Computed values

tetragonal Ca$_{2}$IrInN (P4/mmm) / DFT (LDA) / average volume per atom 18.6 Å³ per atom
monoclinic ordered In$_{0.25}$Al$_{0.75}$As$_{0.25}$Sb$_{0.75}$ (Cm), pressure: 1 GPa / r2SCAN+D3(BJ) / average volume per atom 28.1 Å³ per atom
orthorhombic In$_{2}$SnTeO$_{8}$ (Cmmm), pressure: 4 GPa / r2SCANh / average volume per atom 12.0 Å³ per atom
TiVC (Cm) / DFT-PBEsol / average volume per atom 11.6 Å³ per atom